DFT results

Q: What does r2SCAN+rVV10 give for GaMoSbSe5 (P-1)?
A: The density is 5.77 g/cm³, the energy above competing phases is 45 meV/atom, the cohesive energy is 3.71 eV/atom and the states at Fermi level is 0.04 per eV per atom.

Q: What does r2SCAN+U give for CuMgFeO3 (P3m1)?
A: The calculated least direct gap is 1.17 eV.